Simulation summary

Crystal; System; Method; Remark; Lowest Hirshfeld spin population on a single F atom; Maximum Hirshfeld atomic spin population for F
gaseous W(vinyl)F5⁻; doublet, anion of: pentafluoro(vinyl)tungsten; ωB97X-D3(BJ); -; 0.00; 0.06
gaseous RuOF4⁻; doublet, anion of: tetrafluorooxoruthenium; ωB97X-D3(BJ); a ground state's spin is unsure; 0.00; 0.04
gaseous [(InF3)2]⁺; doublet, rearranged, cation of: indium trifluoride dimer; ωB97X-D3(BJ); -; 0.00; 0.50
gaseous F3NO⁻; doublet, anion of: trifluoramine oxide; ωB97X-D3(BJ); -; 0.32; 0.33